{"compound": "monoclinic Ag2In2Sn", "space_group": "Cm, No. 8", "method": "DFT-r2SCAN", "remark": "doubtful: the k-mesh, or the interpolation on it, may be too coarse", "mean density of states in a window of roughly ±0.2 eV centred on E_F [states/eV per atom]": 0.349}
{"compound": "monoclinic NbWMoS6", "space_group": "Cm, No. 8", "system": "under biaxial strain of -3% in the (010) plane", "method": "GFN1-xTB (tight binding)", "mean density of states in a window of roughly ±0.2 eV centred on E_F [states/eV per atom]": 0.590, "E_strained − E_unstrained [meV/atom]": 12.77, "direction-averaged in-plane stress σ_ip (positive for tension) [GPa]": -4.548}